Simulation summary

freestanding (001)-oriented tetragonal ZrO2 (P42/nmc) thin film with a thickness of 3 cation layers, bare slab, Miller indices for a 3.6 × 3.6 × 5.2 Å cell
functional: r²SCAN+rVV10
remark: not checked against measurements
surface energy γ (mean of both faces): 1.6 J m-2
relative energy with the bulk monoclinic (P21/c) phase set to zero: 920.6 meV per cation
parent bulk phase energy with the monoclinic (P21/c) bulk set to zero: 60.9 meV per cation
unsigned vacuum potential jump ΔV_vac between opposite faces: 0.01 eV

gaseous NiCl2(NMe3), name: dichloro(trimethylamine)nickel
functional: r²SCAN-D4//ωB97X-D3(BJ)
remark: the singlet is spin-contaminated, so the true gap is probably about twice this
triplet-to-singlet electronic energy change: 0.44 eV

gaseous BiCl2, name: bismuth dichloride
functional: r²SCAN-D4//ωB97X-D3(BJ)
remark: not checked against measurements
VIE: 8.37 eV
IE_ad: 8.35 eV
vertical EA: 1.82 eV
adiabatic electron affinity: 2.41 eV
anion vertical electron detachment energy (VEDE): 3.36 eV

C in place of N at the 180° domain wall on (21-30) in wurtzite AlN, an IDB* with a kink every 2½ cells, whose step moves those kinks, at +2% biaxial strain across the polar axis, charge -1, one defect per 82 Å² of wall
functional: r²SCAN on r²SCAN+rVV10 geometries
remark: not checked against measurements
activation energy for motion of an equal area of pristine domain wall: 0.843 eV

gaseous MoF2, name: molybdenum difluoride
functional: ωB97M-V//ωB97X-D3(BJ)
proportion of Mo 5s character in the vertically ionised molecular orbital: 43 %
proportion of Mo 4d character in the vertically ionised molecular orbital: 42 %
proportion of F 2p character in the vertically ionised molecular orbital: 7 %
fraction of the vertically ionized orbital outside the occupied free-atom shells: 7 %
rms radius of the hole orbital for vertical ionization: 1.6 Å

gaseous NClBr⁻, triplet, in loosely held pieces, anion of: bromochloronitrogen
functional: B2GP-PLYP-D3(BJ)//ωB97X-D3(BJ)
triplet-to-singlet electronic energy change: 0.37 eV

OH-terminated α-cristobalite SiO2(101) bearing 4.9 single Si–OH groups per square nanometer, N atom (in a molecule with no bond to the surface; bonded to 2 C and Si; accepting an H bond from O) of intact adsorbed SiH(NMe2)3, surface concentration Γ = 0.61 nm⁻²
functional: HSE06 ΔSCF on r²SCAN+rVV10 geometries
remark: its lab check passed, but had no case like this
E_B(N 1s) (adsorbate-free surface E_vac = 0, calibrated to one experimental line): 404.14 eV

rutile-structured TiO2 with Ti-site Zr substitution (1 in 8 f.u.), (001)-oriented single-domain C2/m film, biaxial misfit strain u_m = 0%, parent rutile axes ordered a ≤ b, 0 K, fixed-strain boundary conditions
functional: r²SCAN+rVV10 with PBEsol's Born charges and ε∞
remark: this method missed its lab check; undoped rutile TiO2 comes out much too soft
smallest eigenvalue of the static dielectric tensor: 144
second-largest principal static dielectric constant: 169
largest principal zero-frequency dielectric constant: 255